Simulation summary

Zn3SSe2 (space group I-4m2) (-1% [001] uniaxial strain) was studied in PBEsol, where its lattice constant a equals 3.937 Å, its unit-cell edge length c equals 16.46 Å, its density equals 5.028 g cm⁻³, its mean nearest-neighbour distance equals 2.385 Å, its shortest S nearest-neighbour distance equals 2.344 Å and its distance from S to its farthest first-shell neighbor equals 2.344 Å.
Within rigid-ion Morse (force field), ordered Ba0.5Ca0.5TiO3 (space group Fm-3m) (under biaxial strain of +3% in the (110) plane) (remark: without LO-TO splitting) is found to have a highest phonon wavenumber at q = 0 (without LO–TO splitting) of 796 cm⁻¹.